Task: estimate the RPBE//rev-vdW-DF2 result for H abstraction from N2H4* forming NH2NH* and H* on Mo(110) functionalized with 2.3 acac per nm² (1.75 nm² cell, acac: acetylacetonate) (remark: not checked against measurements; the layer has a lower arrangement that the search missed).
Answer: reaction energy with each species adsorbed separately -0.66 eV

Task: estimate the r2SCAN+rVV10//rev-vdW-DF2 result for the dissociation of adsorbed N2H4 into adsorbed NH2NH and H on PF3-precovered Ru(0001) (2.9 PF3 per nm²) (1.02 nm² cell) (remark: not checked against measurements).
Answer: reaction energy with each species adsorbed separately -0.64 eV

Task: estimate the rev-vdW-DF2 result for the reaction H2O2* → 2 OH* on Rh(111) precovered with 1.9 (MeCp) per nm² (1.57 nm² cell) (remark: not checked against measurements).
Answer: reaction energy with each species adsorbed separately -2.77 eV

Q: What does optB88-vdW//rev-vdW-DF2 give for the N2O* → NO* + N* step on an Ir(111) slab with 2.5 Me-amd per nm² already adsorbed (1.61 nm² cell, Me-amd: N,N'-dimethylacetamidinate) (remark: not checked against measurements)?
A: The reaction energy with each species adsorbed separately is -1.00 eV.